First-principles data

When a tetragonal TiCuAl4(100) slab (P4/nmm, #129) (t_film = 6.1 Å) is calculated with PET-OMAD-S (machine-learned potential), the E_surf is 1.2 J/m².
We ran DFT (LDA) on an orthorhombic ordered Zr0.5Ti0.5Si(010) slab (Pmc21, #26) (t_film = 15.5 Å) (remark: doubtful: it includes the strain energy of another functional's geometry) and found that its E_surf is 2.7 J/m².
We ran revPBE on a trigonal Cu2Al3(0001) slab (P-3m1, #164) (t_film = 15.2 Å) (remark: doubtful: it includes the strain energy of another functional's geometry) and found that its E_surf is 1.1 J/m².
We ran PET-OMat-S (machine-learned potential) on a tetragonal RbAu4In2(101) slab (I4/mcm, #140) (t_film = 15.1 Å) and found that its E_surf is 0.4 J/m².
We ran PET-OMat-S (machine-learned potential) on the (110) surface of Ta2NbC2Si (I4mm) (8.7 Å film) and found that its E_surf is 1.6 J/m².
We ran PET-MAD-S 1.6+D3(BJ) (machine-learned potential) on a rhombohedral ScInAl2N4(11-20) slab (R-3m, #166) (t_film = 4.6 Å) and found that its E_surf is 3.1 J/m².
We ran DFT-r2SCAN on a trigonal Mg2CdZn3O6(10-10) slab (P31m, #157) (t_film = 14.9 Å) and found that its E_surf is 1.3 J/m².
We ran PW91 on a tetragonal Hf2ZrTi2N5(110) slab (I4/mmm, #139) (t_film = 6.6 Å) (remark: doubtful: it includes the strain energy of another functional's geometry) and found that its E_surf is 1.4 J/m².